Simulation summary

## zinc-blende GaP (F-43m), Pt on Ga's site, net spin 0 μB at charge -1 and 1 μB at charge -2
DFT-r2SCAN results
remark: the spin is unsure; this method missed its lab check
transition level ε(-/2-) measured from the VBM: 1.23 eV
transition level ε(-/2-) measured down from the CBM: 0.62 eV

## orthorhombic Sb₂S₃, Au-on-Sb substitution (AuSb), on the 4c site with 6 S neighbours at a mean 2.84 Å
r²SCAN+rVV10 with HSE06 band edges results
remark: spin-orbit coupling matters here, and is left out; less sure for a partly filled d or f shell
transition level ε(0/2-) measured from the VBM: 0.84 eV
transition level ε(0/2-) measured down from the CBM: 0.98 eV

## low quartz (SiO₂), interstitial Na next to a B-on-Si substitution (Naᵢ–B_{Si}), in its lowest form at each charge
DD-r²SCAN results
remark: not checked against measurements
transition level ε(+/0) measured from the VBM: 2.90 eV
pressure dependence of the (+1/0) level above E_V, d(E_T − E_V)/dP: -59 meV/GPa
pressure coefficient of the (+1/0) transition level relative to the conduction band, as depth below the CBM: 188 meV/GPa

## 4H-SiC, Sc-on-Si substitution next to a B-on-Si substitution (ScSi–BSi), in its lowest form at each charge
DD-r²SCAN results
remark: its two charges lie on unlike sites or axes; not checked against measurements
transition level ε(0/-) measured from the VBM: 0.81 eV
pressure dependence of the (0/-1) level above E_V, d(E_T − E_V)/dP: 17 meV/GPa
pressure coefficient of the (0/-1) transition level relative to the conduction band, as depth below the CBM: -14 meV/GPa

## tetragonal TiBaO₃ (P4mm, tetragonal), Bi-on-Ba substitution (BiBa)
r²SCAN with HSE06 band edges + a hydrogenic model with r²SCAN's band mass results
remark: the perfect host is probably unstable at 0 K; spin-orbit coupling matters here, and is left out; the host's gap is unsure
transition level ε(+/0) measured from the VBM: 3.31 eV
transition level ε(+/0) measured down from the CBM: 0.00 eV

## zinc-blende GaAs (F4̄3m, cubic), interstitial H next to an As-on-Ga antisite (Hᵢ–As_{Ga}), net spin 1 μB at charge 0 and 0 μB at charge -1
DD-r²SCAN results
remark: one charge is never the lowest (negative U)
transition level ε(0/-) measured from the VBM: 1.07 eV
transition level ε(0/-) measured down from the CBM: 0.28 eV

## Ag_Sn point defect in suspended monolayer SnO
dielectric-dependent range-separated hybrid r²SCAN results
remark: the defect holds the carrier little better than the perfect sheet does; a charge is only barely stable; such values missed their lab check
transition level ε(+/0) measured from the VBM: 0.93 eV
transition level ε(+/0) measured down from the CBM: 4.69 eV
(+1/0) charge transition level relative to the vacuum level: -6.12 eV

## diamond cubic Si (Fd-3m), Au on Si's site next to interstitial Li, net spin 3 μB at charge +1 and 2 μB at charge 0
DD-r²SCAN results
remark: the spin is unsure
transition level ε(+/0) measured from the VBM: 0.25 eV
transition level ε(+/0) measured down from the CBM: 0.90 eV

## α-GaN, Mg-on-Ga substitution next to a Li-on-Ga substitution (MgGa–LiGa), in its lowest form at each charge
DFT-HSE06 results
remark: the pair may not be bound; not checked against measurements
transition level ε(-/2-) measured from the VBM: 1.04 eV
pressure dependence of the (-1/-2) level above E_V, d(E_T − E_V)/dP: -4 meV/GPa
pressure coefficient of the (-1/-2) transition level relative to the conduction band, as depth below the CBM: 42 meV/GPa

## CaF₂ (Fm3̄m, cubic), interstitial Au (Auᵢ)
G₀W₀@r²SCAN + r²SCAN relaxation energies results
remark: a lower state may be missing; the guest may have taken a host atom's site; spin-orbit coupling matters here, and is left out; less sure for a partly filled d or f shell; the host's gap may be too narrow; not converged with the cell's size; not checked against measurements
transition level ε(2+/+) measured from the VBM: 3.37 eV
transition level ε(+/-) measured from the VBM: 6.99 eV

## quartz-type GeO₂, Be-on-Ge substitution (BeGe)
DFT-HSE06 results
remark: the host's gap may be too narrow
transition level ε(-/2-) measured from the VBM: 3.18 eV
transition level ε(-/2-) measured down from the CBM: 2.40 eV

## interstitial Cl inside the layer in free-standing monolayer ZrNCl (β)
dielectric-dependent range-separated hybrid r²SCAN results
remark: the same atoms are lower as another defect; its charges may be different centres; such values missed their lab check
transition level ε(2+/+) measured from the VBM: 0.63 eV
transition level ε(2+/+) measured down from the CBM: 3.25 eV
(+2/+1) charge transition level relative to the vacuum level: -7.33 eV
transition level ε(+/0) measured from the VBM: 2.29 eV
transition level ε(+/0) measured down from the CBM: 1.60 eV
(+1/0) charge transition level relative to the vacuum level: -5.68 eV

## rock-salt MgO, interstitial H (Hᵢ), net spin 1 μB at charge 0 and 0 μB at charge -1
DFT-HSE06 results
remark: one charge is never the lowest (negative U)
transition level ε(0/-) measured from the VBM: 4.16 eV
transition level ε(0/-) measured down from the CBM: 2.38 eV

## α-Ge, monovacancy next to substitutional P (VGe–PGe), net spin 0 μB at charge -1 and 1 μB at charge -2
DD-r²SCAN results
remark: the spin is unsure; depends on the cell's size
transition level ε(-/2-) measured from the VBM: 0.36 eV
transition level ε(-/2-) measured down from the CBM: 0.34 eV

## Al₃InAs₄ (P4̄3m, cubic), Zn-on-In substitution (ZnIn), an ordered alloy
DD-RSH-CAM + a hydrogenic model with r²SCAN's band mass results
remark: this method missed its lab check
transition level ε(0/-) measured from the VBM: 0.09 eV
transition level ε(0/-) measured down from the CBM: 2.17 eV

## InAl3P4 (P-43m), Ir on In's site, an ordered alloy
G₀W₀@r²SCAN + r²SCAN relaxation energies results
remark: spin-orbit coupling matters here, and is left out; less sure for a partly filled d or f shell; the host's gap may be too narrow; not converged with the cell's size; not checked against measurements
transition level ε(2+/+) measured from the VBM: 0.46 eV

## baddeleyite-type HfO₂, O vacancy next to a Ba-on-Hf substitution (VO–BaHf), on the O site with 3 Hf neighbours at a mean 2.08 Å, net spin 1 μB at charge -1 and 0 μB at charge -2
DFT-r2SCAN results
remark: this method missed its lab check
transition level ε(-/2-) measured from the VBM: 4.43 eV
transition level ε(-/2-) measured down from the CBM: 0.16 eV

## monoclinic ZrO₂, N-on-O substitution (NO), on the O site with 4 Zr neighbours at a mean 2.21 Å, net spin 1 μB at charge 0 and 0 μB at charge -1, in a metastable form at charge 0
DD-r²SCAN results
remark: one charge is never the lowest (negative U)
transition level ε(0/-) measured from the VBM: 1.88 eV
transition level ε(0/-) measured down from the CBM: 4.13 eV

## Al₃GaP₄ (P4̄3m, cubic), interstitial W (Wᵢ), an ordered alloy
DD-RSH-CAM results
remark: a lower state may be missing; spin-orbit coupling matters here, and is left out; less sure for a partly filled d or f shell; this method missed its lab check
transition level ε(2+/+) measured from the VBM: 0.78 eV
transition level ε(2+/+) measured down from the CBM: 1.68 eV
transition level ε(+/0) measured from the VBM: 1.38 eV
transition level ε(+/0) measured down from the CBM: 1.08 eV

## Si2CN4 (Aea2), Ta on C's site
DD-RSH-CAM results
remark: spin-orbit coupling matters here, and is left out; less sure for a partly filled d or f shell; the carriers may be the host's own; a charge may not be stable; this method missed its lab check
transition level ε(-/3-) measured from the VBM: 5.35 eV
transition level ε(-/3-) measured down from the CBM: 2.11 eV

## c-In₂O₃, K-on-In substitution (KIn), on the 8a site with 6 O neighbours at a mean 2.18 Å
DD-RSH-CAM results
remark: the host's gap may be too wide
transition level ε(+/-) measured from the VBM: 2.01 eV
transition level ε(+/-) measured down from the CBM: 1.67 eV

## α-Al2O3 (R-3c), Si on Al's site next to interstitial H, net spin 1 μB at charge -1 and 0 μB at charge -2, in a metastable form at charge -2
DFT-r2SCAN results
remark: this method missed its lab check
transition level ε(-/2-) measured from the VBM: 6.53 eV
transition level ε(-/2-) measured down from the CBM: 0.62 eV

## Al₂SbAs (P4̄m2, tetragonal), Hf-on-Al substitution (HfAl), an ordered alloy
DFT-HSE06 results
remark: spin-orbit coupling matters here, and is left out; less sure for a partly filled d or f shell; this method missed its lab check
transition level ε(+/0) measured from the VBM: 1.16 eV
transition level ε(+/0) measured down from the CBM: 0.18 eV

## ZrHfO₄ (Pc, monoclinic), Ag-on-Hf substitution (AgHf), net spin 1 μB at charge 0 and 0 μB at charge -1
DD-r²SCAN results
transition level ε(0/-) measured from the VBM: 1.51 eV
transition level ε(0/-) measured down from the CBM: 4.82 eV